| compound | theory | smallest bond length between N of the adsorbate and W of the surface [Å] | C-N bond length of the adsorbed species [Å] |
|---|---|---|---|
| adsorbed N(CH₃)₃ on W(110) | rev-vdW-DF2 | 2.42 | 1.49 |